First-principles data

Crystal, System, Method, Remark, Result
amorphous InGaZnO4 cooled from the melt at 270 K/ps, "O atom (bonded to 2 In, 1 Ga and 1 Zn; to 1 In, 1 Ga and 1 Zn without the defect; 3.87 Å from the defect) at an O vacancy (charge +2; the missing O was bonded to 1 In, 1 Ga and 2 Zn; nearest metals Ga at 2.2 Å, In at 2.4 Å, Zn at 2.7 Å, Zn at 2.9 Å and Ga at 3.3 Å)", r2SCAN meta-GGA, such values missed their lab check; a learned potential made the glass, quadrupole coupling C_Q of ¹⁷O -2.75 MHz; field-gradient asymmetry η 0.60
Al(CH3)2ClI dissociation into Al(CH3)ClI and CH3 on the Al-terminated (110) surface of γ-TiAl, -, RPBE//rev-vdW-DF2, this method puts whole depositions too far uphill, reaction energy (each species adsorbed separately) -0.08 eV
CH2CH(a) → CH2C(a) + H(a) on TiN(100)-N/Ti, -, harmonic transition-state theory on optB88-vdW//rev-vdW-DF2, the same calculation in rev-vdW-DF2 missed its lab check on barriers, "log10 of the forward rate constant in s⁻¹ (200 °C) -1.1; log10 of the forward rate constant in s⁻¹ (300 °C) 1.0; log10 of the forward rate constant in s⁻¹ (400 °C) 2.6; log10 of the backward rate constant in s⁻¹ (300 °C, per site at unit coverages) 9.4"
"CH2CHC* on NiSi(010) (Ni/Si termination, cell with b < a < c)", -, r2SCAN+rVV10//rev-vdW-DF2, the same calculation in rev-vdW-DF2 missed its lab check, formation energy (against CH4(g) and H2(g)) 2.58 eV
the reaction OSiO* → SiO* + O* on Si-terminated C54-TiSi2(111), -, harmonic transition-state theory on RPBE//rev-vdW-DF2, the surface itself rearranges, log10 of the forward rate constant in s⁻¹ (200 °C) 6.2; log10 of the forward rate constant in s⁻¹ (300 °C) 7.4; log10 of the forward rate constant in s⁻¹ (400 °C) 8.2
MeSH adsorbed on bare Mo(110), molecularly adsorbed at 0.89 per nm², RPBE, "the same calculation in r2SCAN+rVV10 missed its lab check; at best metastable, as a reacted form is lower in r2SCAN+rVV10", adsorption energy (negative if bound) -0.91 eV
zinc-blende InP, "C-on-P substitution, growth conditions chosen to minimise the dopant's formation energy, chemical potentials of 0 eV (C) and -0.71 eV (P) referenced to the elements", r2SCAN+rVV10 with HSE06 band edges, not checked against measurements, formation energy with Fermi level at valence band top (charge -1) 3.12 eV; formation energy with Fermi level in mid gap 2.41 eV
SiMe2Cl2 adsorbed on amorphous HfO2 with 6.7 OH per nm², "coverage 0.84 per nm², reacted: split into SiC2H6Cl (on O) and Cl (on Hf), 1 Si-Cl bond opened", ωB97M-V//r2SCAN+rVV10, "not checked against measurements; one small patch, and a learned potential made the glass; other products may be lower", reactive adsorption energy from the gas (negative if exothermic) -1.87 eV